DFT results

DFT (r2SCAN) predicts that orthorhombic In5Rh2La (space group #71) has an absorption cross section per unit volume of a small sphere in water from 400 to 700 nm of 17 μm²/μm³ and an absorption cross section per unit volume of a small sphere in water from 700 to 1350 nm of 5.5 μm²/μm³. DFT (r2SCAN) predicts that orthorhombic Pd2RhMg8 (space group #71) (remark: metallic, and in good metals electrons carry most of the heat) has a Pugh's ratio B/G of 2.34, a v_l of 5.08 km/s, a transverse speed of sound of 2.65 km/s, a Debye velocity of 2.97 km/s, a T_Debye of 336 K and a minimum lattice thermal conductivity κ_min of 0.84 W m-1 K-1. r2SCAN shifted to the HSE06 gap gives Ba3CuTi2O8 (space group C2/m) a refractive index at 589 nm for light polarized almost perpendicular to the bc plane of 1.88, a 589 nm refractive index along an indicatrix axis inclined at 3° to b of 1.89 and a refractive index for 589 nm light polarised parallel to the c-axis of 1.96. r2SCAN shifted to the HSE06 gap predicts that monazite-type CaSO4 (space group P21/c) has a direct-transition absorption onset at α = 1 × 10⁴ cm⁻¹ of 8.75 eV, a calculated optical absorption onset relative to E_g of 0.54 eV, a direct-transition absorption onset at α = 10 × 10⁴ cm⁻¹ of 8.89 eV, a direct contribution to the absorption coefficient at 589 nm of 0.00 per μm and a η_max of an ideal 0.5 μm thick solar cell (direct transitions only) of 0.0 %. DFT (r2SCAN) gives trigonal lanthanum fluoride a La 5d PDOS per atom integrated over occupied states of 0.9, a normalized first moment of the occupied La 5d projected density of states about the VBM of -2.15 eV, a La 4f PDOS per atom integrated over occupied states of 0.2, a normalized first moment of the occupied La 4f projected density of states about the VBM of -1.38 eV, a F 2p PDOS per atom integrated over occupied states of 5.5 and a normalized first moment of the occupied F 2p projected density of states about the VBM of -1.31 eV. r2SCAN + spin-orbit coupling predicts that low-temperature Al11Mn4 has a magnetocrystalline anisotropy energy per unit volume of 0.13 MJ/m³, a magnetic anisotropy energy (MAE) of 0.042 meV per magnetic atom and a total spin magnetisation (μ₀M_spin) of 0.12 T. r2SCAN+rVV10 gives MgGa2Se4 (space group I-42m) a Ga 4s PDOS per atom integrated over occupied states of 1.0, a normalized first moment of the occupied Ga 4s projected density of states about the VBM of -7.00 eV, a Ga 4p PDOS per atom integrated over occupied states of 1.7, a Se 4p PDOS per atom integrated over occupied states of 4.7 and a normalized first moment of the occupied Se 4p projected density of states about the VBM of -2.21 eV. r2SCAN+rVV10 gives monoclinic PuK2Br4Cl2 (space group #12) a valence-band hole effective mass at an angle of 5° to c of 1.7 m_e, a m_h* along b of 12 m_e and a m_h* (5° from a*) of 16 m_e. r2SCAN+U predicts that Rb2BiCu3F12 (space group C2/m) has a shortest Cu–F bond length of 1.89 Å, a shortest Bi–F bond length of 2.34 Å and a shortest Rb–F bond length of 2.75 Å. r2SCAN+rVV10 predicts that monoclinic TiK2I4Cl2 (space group #12) has a principal EFG component V_zz at the K site of -0.57 ×10²¹ V/m², a quadrupole asymmetry parameter for potassium of 0.46, a magnitude of e²qQ/h at the K site of 0.837 MHz, a frequency of the uppermost K NQR line of 0.433 MHz, a principal EFG component V_zz at the Ti site of -5.20 ×10²¹ V/m² and a quadrupole asymmetry parameter for titanium of 0.02. r2SCAN+rVV10 predicts that hexagonal Ca3Sr2Sb3 (space group #193) has a magnetic moment of 0.11 μB/atom. DFT (r2SCAN) predicts that orthorhombic Zn3Mg5 (space group #65) has an imaginary part of the interband dielectric function at 0.5 eV of 117, an imaginary part of the interband dielectric function at 0.75 eV of 107, an imaginary part of the interband dielectric function at 1 eV of 50, an imaginary part of the interband dielectric function at 1.25 eV of 37, an imaginary part of the interband dielectric function at 1.5 eV of 33 and an imaginary part of the interband dielectric function at 2 eV of 17.